With rev-vdW-DF2, we obtain for a bilayer of α-In2Se3 (fourfold side up) on α-In2Se3 (fourfold side down) midway between AbBcA BaCcB and AbBcA CbAaC stacking (at -1% biaxial strain, sites lettered from the bottom, anions in capitals) (remark: not checked against measurements; a layer's own planes slip at some shifts, so it may keep its form only by symmetry; sensitive to the choice of valence shells) an E − E(AbBcA BaCcB) of 22.20 meV per unit cell and a perpendicular distance between facing atomic planes of neighbouring layers of 3.087 Å.